[r2SCAN] interstitial Ba solute atom in hydrogenated amorphous silicon carbonitride SiCN:H (39% H), q = 0 e, averaged over the simulation cells (remark: the glass is a bond-switching model): Bader charge on the barium (Ba) atom at the migration transition state = 1.52 e, total spin moment at the transition state (TS) of the hop = 0 μ_B, d_min(Ba–X), X = any atom, migration saddle point = 2.29 angstrom, elastic strain energy of the glass network at the migration transition state = 5.35 eV